Simulation summary

crystal & space group & system & functional & remark & result \\
\hline
TaSSe & R3m, No. 160 & two-dimensional structure, 1 layer & DFT-LDA & doubtful & E_vac − E_F 6.0 eV \\
SnSSe (110) & Imma, No. 74 & 8.0 Å film & PET-MAD-S 1.6 (machine-learned potential) & - & surface formation energy 0.4 J m-2 \\